DFT results

At the r2SCAN molecular dynamics level, the Sb knock-on in antimony telluride (tetradymite, 140-atom cell, T = 0 K, lattice relaxed with r2SCAN+rVV10, knock-on atom with 6 Te neighbours, direction about 3° from pointing straight at one of them, 3° from pointing straight at a bonded neighbour, 54° to the c axis, 0.1 Å miss distance from the Te atom 3.0 Å ahead) (remark: not checked against measurements; from the kinematics of one head-on collision with a free atom) shows a kinematic threshold energy Eth of incident H ions for any lasting lattice damage of 421 eV, a kinematic threshold energy Eth of incident He ions for any lasting lattice damage of 111 eV, a kinematic threshold energy Eth of incident B ions for any lasting lattice damage of 45.7 eV, a kinematic threshold energy Eth of incident F ions for any lasting lattice damage of 29.3 eV, a kinematic threshold energy Eth of incident Ar ions for any lasting lattice damage of 18.4 eV and a kinematic threshold energy Eth of incident As ions for any lasting lattice damage of 14.5 eV.
At the r2SCAN molecular dynamics level, the F knock-on in aluminum fluoride (176-atom α-AlF₃ supercell at 0 K, 2-fold Al-coordinated recoil atom, v ∥ [0.86 0.14 -1 0.32], 29° to the nearest bond, b = 0.9 Å for the Al atom 1.6 Å ahead) (remark: not checked against measurements; from the kinematics of one head-on collision with a free atom) shows a kinematic threshold energy Eth of incident H ions for any lasting lattice damage of 148 eV, a kinematic threshold energy Eth of incident He ions for any lasting lattice damage of 49.4 eV, a kinematic threshold energy Eth of incident B ions for any lasting lattice damage of 30.7 eV, a kinematic threshold energy Eth of incident F ions for any lasting lattice damage of 28.4 eV, a kinematic threshold energy Eth of incident Ar ions for any lasting lattice damage of 32.5 eV and a kinematic threshold energy Eth of incident As ions for any lasting lattice damage of 44.0 eV.